RbAlTe$_2$ in C2/c, No. 15; r²SCAN; harmonic mean of the directional hole effective masses 0.824 m₀
SrCaSF$_2$ in P4/mmm, No. 123, 2 + 2 superlattice; GGA-PBEsol; harmonic mean of the directional hole effective masses 0.916 m₀
LuAlTa2O8 in P2/m; GGA-PBEsol; harmonic mean of the directional hole effective masses 2.314 m₀; modulus of rigidity (Hill average) 100.7 GPa; aggregate Young's modulus Y (VRH) 260.2 GPa; Poisson's ratio (Voigt–Reuss–Hill average) 0.292; speed of sound (longitudinal, polycrystalline) 6.402 km s⁻¹
Ag$_2$GeSiSe$_4$ in Fmm2, No. 42; LDA; harmonic mean of the directional hole effective masses 0.511 m₀
CdZnSnSe$_4$ in I$\bar{4}$, No. 82; GGA-PBEsol; harmonic mean of the directional hole effective masses 0.212 m₀; modulus of rigidity (Hill average) 18.33 GPa; aggregate Young's modulus Y (VRH) 46.56 GPa; elastic stiffness c11 47.59 GPa; elastic stiffness c12 26.31 GPa
In$_2$Ga$_2$S$_3$Se in R3m, No. 160; rev-vdW-DF2; harmonic mean of the directional hole effective masses 0.313 m₀
KRhTe$_2$ in P$\bar{3}$m1, No. 164; r²SCAN; harmonic mean of the directional hole effective masses 0.651 m₀
Sr2HfZrO6 in Cm; r²SCAN (remark: doubtful); harmonic mean of the directional hole effective masses 3.048 m₀
SrSc2O4 in P21/m; GGA-PBEsol (remark: doubtful); harmonic mean of the directional hole effective masses 1.040 m₀
Rb2LaBiTe2S2 in P2/m; HSE; harmonic mean of the directional hole effective masses 0.912 m₀
In$_3$Al$_2$P$_4$As in R3m, No. 160; r2SCAN+D4; harmonic mean of the directional hole effective masses 0.260 m₀
LiAgGa$_2$S$_4$ in I$\bar{4}$, No. 82; GGA-PBEsol; harmonic mean of the directional hole effective masses 0.665 m₀; modulus of rigidity (Hill average) 22.34 GPa; aggregate Young's modulus Y (VRH) 59.35 GPa; elastic stiffness c11 77.67 GPa; elastic stiffness c12 46.09 GPa
Cs$_2$AuBr in R$\bar{3}$m, No. 166; GGA-PBEsol (remark: doubtful); harmonic mean of the directional hole effective masses 2.109 m₀
BeCdHg$_2$Te$_4$ in P$\bar{4}$2m, No. 111; GGA-PBEsol; harmonic mean of the directional hole effective masses 0.117 m₀; modulus of rigidity (Hill average) 17.79 GPa; aggregate Young's modulus Y (VRH) 47.24 GPa; elastic stiffness c11 61.26 GPa; elastic stiffness c12 38.63 GPa
Lu2OSeF2 in R-3m; r2SCAN+rVV10; harmonic mean of the directional hole effective masses 0.629 m₀
AcLaTl2SeS3 in Pm; GGA-PBEsol; harmonic mean of the directional hole effective masses 0.376 m₀; modulus of rigidity (Hill average) 20.62 GPa; aggregate Young's modulus Y (VRH) 53.05 GPa; highest phonon frequency at q = 0 for the cell used in the calculation 234.4 1/cm; mixing enthalpy with respect to P2/m AcLaTl$_2$Se$_4$ and P2/m AcLaTl$_2$S$_4$ -1.117 meV atom⁻¹; Poisson's ratio (Voigt–Reuss–Hill average) 0.286
Mg2InSbO6 in R3; GGA-PBEsol (remark: doubtful); harmonic mean of the directional hole effective masses 2.825 m₀
Sc$_3$AlGeO$_8$ in Cm, No. 8; r²SCAN; harmonic mean of the directional hole effective masses 2.057 m₀; highest phonon frequency at q = 0 for the cell used in the calculation 750.0 1/cm
LuAt$_3$ in Cmcm, No. 63; r2SCAN+D3(BJ) (remark: doubtful); harmonic mean of the directional hole effective masses 0.343 m₀
CsScCdBr$_6$ in P312, No. 149; GGA-PBEsol (remark: doubtful); harmonic mean of the directional hole effective masses 3.313 m₀
Zn$_4$TeSe$_3$ in P$\bar{4}$3m, No. 215; GGA-PBEsol; harmonic mean of the directional hole effective masses 0.198 m₀; modulus of rigidity (Hill average) 27.30 GPa; aggregate Young's modulus Y (VRH) 71.21 GPa; highest phonon frequency at q = 0 for the cell used in the calculation 204.1 1/cm; mixing enthalpy with respect to F$\bar{4}$3m ZnTe and F$\bar{4}$3m ZnSe 18.03 meV atom⁻¹; Poisson's ratio (Voigt–Reuss–Hill average) 0.304
WMo$_2$S$_2$Se$_4$ in Cm, No. 8; GFN1-xTB (tight binding); harmonic mean of the directional hole effective masses 1.035 m₀; modulus of rigidity (Hill average) 31.57 GPa; aggregate Young's modulus Y (VRH) 78.82 GPa; Poisson's ratio (Voigt–Reuss–Hill average) 0.248
Zn2SiO4 in I-42m; PBEsol+D3(BJ); harmonic mean of the directional hole effective masses 1.774 m₀
CaP4 in P21/c; GGA-PBEsol (remark: doubtful: the gap is so narrow that the bands may be inverted); harmonic mean of the directional hole effective masses 0.536 m₀
In$_2$H$_2$I$_3$Br in Fmm2, No. 42; BLYP; harmonic mean of the directional hole effective masses 0.432 m₀
Zn$_2$SnSe$_3$S in Cm, No. 8; r²SCAN; harmonic mean of the directional hole effective masses 0.376 m₀; highest phonon frequency at q = 0 for the cell used in the calculation 327.2 1/cm; mixing enthalpy with respect to I$\bar{4}$2m Zn$_2$SnSe$_4$ and I$\bar{4}$2m Zn$_2$SnS$_4$ 3.045 meV atom⁻¹
Cs2CaCdSb2 in P-4m2; GGA-PBEsol; harmonic mean of the directional hole effective masses 0.582 m₀; modulus of rigidity (Hill average) 10.83 GPa; aggregate Young's modulus Y (VRH) 27.40 GPa; elastic stiffness c11 40.84 GPa; elastic stiffness c12 9.65 GPa
SrPb$_4$Se$_2$S$_3$ in Immm, No. 71; LDA; harmonic mean of the directional hole effective masses 0.146 m₀; mixing enthalpy with respect to Immm SrPb$_4$Se$_5$ and Immm SrPb$_4$S$_5$ 15.53 meV atom⁻¹
YAlWO$_6$ in P312, No. 149; LAK; harmonic mean of the directional hole effective masses 1.832 m₀
SrLu$_2$Se$_4$ in Fd$\bar{3}$m, No. 227; r²SCAN (remark: doubtful); harmonic mean of the directional hole effective masses 1.121 m₀
Cs$_3$NaAu$_4$ in Pm$\bar{3}$m, No. 221; r2SCAN-L; harmonic mean of the directional hole effective masses 0.542 m₀
Pb$_3$ZnS$_2$Te$_2$ in R3m, No. 160; N12 (remark: doubtful); harmonic mean of the directional hole effective masses 0.344 m₀